SrSiN2 [I-42d] / DFT-r2SCAN / density 4.55 g/cm³ / energy above competing phases 58 meV/atom / cohesive energy 5.33 eV/atom
Zn2GaO2(AsO4) [Cmcm] / r2SCAN+rVV10 / density 5.74 g/cm³ / cohesive energy 4.37 eV/atom